orthorhombic Pb2SnS3 [Immm] ((001) biaxial strain, ε = +4.5%) was studied in PET-MAD-S 1.6 (machine-learned potential), where its average volume per atom equals 27.5 Å^3/atom.